Within HSE06, cubic perovskite cesium magnesium fluoride is found to have a calculated E_g of 9.09 eV. Within HSE06, ScRh3O6 (Cmmm) is found to have a largest unsigned sphere-projected magnetic moment among rhodium sites of 0.91 Bohr magnetons. Within r2SCAN, LaAuInGa (F-43m) is found to have a mean net atomic charge of La from Bader analysis of 1.45 e, a mean net atomic charge of Au from Bader analysis of -1.10 e, a mean net atomic charge of In from Bader analysis of 0.11 e and a mean net atomic charge of Ga from Bader analysis of -0.46 e. Within r2SCAN+U, barium zinc cobalt fluoride (BaZnCo2F8) (#2) is found to have a 24 component of the elastic stiffness tensor in Voigt notation of 11.6 GPa, a 25 component of the elastic stiffness tensor in Voigt notation of -0.5 GPa, a 26 component of the elastic stiffness tensor in Voigt notation of 16.7 GPa, a 34 component of the elastic stiffness tensor in Voigt notation of 12.5 GPa, a 35 component of the elastic stiffness tensor in Voigt notation of -4.8 GPa and a 36 component of the elastic stiffness tensor in Voigt notation of 6.4 GPa. V2Au3 intermetallic (#129) was studied in r2SCAN, where its bulk modulus K equals 138 GPa. Na2Ti3O7-type lithium trititanate was studied in r2SCAN, where its 46 component of the elastic stiffness tensor in Voigt notation equals -8.6 GPa. Within r2SCAN+rVV10, indium zirconium telluride (InZrTe2) (#164) is found to have an electric field gradient V_zz at In of 0.62 ×10²¹ V/m², a η_Q(In) of 0.00, an absolute value of the nuclear quadrupole coupling constant of indium of 11.7 MHz, a highest In NQR frequency of 1.94 MHz, an electric field gradient V_zz at Zr of -3.35 ×10²¹ V/m² and a η_Q(Zr) of 0.00. Within r2SCAN, europium beryllium phosphide (EuBe2P2) (#164) is found to have a density of electronic states at ε_F of 0.21 per eV per atom. silver iridium fluoride (Ag3IrF7) (#8) was studied in r2SCAN, where its 46 component of the elastic stiffness tensor in Voigt notation equals -4.9 GPa. Within r2SCAN+rVV10, CsTaBr6 (cesium hexabromotantalate(V)) (#216) is found to have a splitting of the top two valence bands of 0.00 eV. strontium ruthenium zinc nitride (Sr2RuZnN) (#123) was studied in r2SCAN, where its calculated E_g equals 0.00 eV. magnesium tin nitride (MgSnN) (#12) was studied in r2SCAN+rVV10, where its electric field gradient V_zz at N equals 3.11 ×10²¹ V/m², its η_Q(N) equals 0.00, its absolute value of the nuclear quadrupole coupling constant of nitrogen equals 1.54 MHz and its highest N NQR frequency equals 1.15 MHz. Pd2Ga intermetallic (#62) was studied in r2SCAN, where its Pd 4d partial density of states at the Fermi level per eV per Pd atom equals 0.29, its Ga 4s partial density of states at the Fermi level per eV per Ga atom equals 0.087 and its Ga 4p partial density of states at the Fermi level per eV per Ga atom equals 0.41. Within r2SCAN, Mn2AgAu6 intermetallic (#12) is found to have a maximum spin moment within an atomic sphere of 4.29 Bohr magnetons. SrFeGa3 intermetallic (#221) was studied in r2SCAN, where its log-log slope of magnetic moment versus volume equals 1.64 and its bulk modulus (K) equals 66.1 GPa. CaPO3 (#14) was studied in r2SCAN, where its bulk modulus (K) equals 29.7 GPa.